Calculated properties

A neutral Sb vacancy (next to 3 S and 3 Se) in Sb4S3Se3 (P21/m) (40-atom cell, from the pure elements) was studied in rev-vdW-DF2, where its formation energy equals 2.8 eV.
Within MACE-MPA-0 (machine-learned potential), a neutral missing Ta atom in RuSi₂Ta₂ (C2/m, #12) (30-atom simulation cell, with respect to the elemental phases) is found to have a formation energy of 1.8 eV.
A neutral missing In atom in Ag₃BaIn₄ (P4/mmm, #123) (32-atom simulation cell, with respect to the elemental phases) was studied in HSE06 (remark: doubtful: it includes the strain energy of another functional's geometry), where its formation energy equals 1.0 eV.
A neutral Sn vacancy in SrSnS2F (P4/nmm) (40-atom cell, from the pure elements) was studied in PBEsol (remark: doubtful), where its formation energy equals 2.5 eV.
A neutral missing Al atom (site 2 of 2) in Al₂FeLaO₆ (R3, #146) (40-atom simulation cell, with respect to the elemental phases) was studied in PBEsol (remark: not the ground state), where its formation energy equals 8.3 eV.
A neutral Na vacancy (site 2 of 2) in Na2BeGeSe4 (I-4) (32-atom cell, from the pure elements) was studied in HSE06 (remark: doubtful: it includes the strain energy of another functional's geometry), where its formation energy equals 3.5 eV.
A neutral Zn-on-Cd antisite defect in CdSe₂Zn (I-42d, #122) (32-atom simulation cell, with respect to the elemental phases) was studied in r2SCAN+D4, where its formation energy equals -0.1 eV.
A neutral Li interstitial defect in CaO₄Sb₂ (C2/m, #12) (28-atom simulation cell, with respect to the elemental phases) was studied in r2SCAN+D3(BJ), where its formation energy equals -0.2 eV.
Within HSE06, a neutral missing P atom in alpha-GeO₈P₂Sr (48-atom simulation cell, with respect to the elemental phases) is found to have a formation energy of 12.7 eV.
Neutral interstitial Li in LiS₂Sn (R-3m, #166) (28-atom simulation cell, with respect to the elemental phases) was studied in HSE06 (remark: doubtful: it includes the strain energy of another functional's geometry), where its formation energy equals -2.1 eV.
A neutral Cu-on-Zn antisite defect (13-fold site) in Au₂CuZn₄ (R-3m, #166) (28-atom simulation cell, with respect to the elemental phases) was studied in LDA (remark: doubtful: it includes the strain energy of another functional's geometry), where its formation energy equals 0.4 eV.
A neutral missing Ge atom in C₂GeSi₃ (P-4m2, #115) (48-atom simulation cell, with respect to the elemental phases) was studied in r2SCAN+D3(BJ)+SOC (remark: doubtful: it includes the strain energy of another functional's geometry), where its formation energy equals -1.2 eV.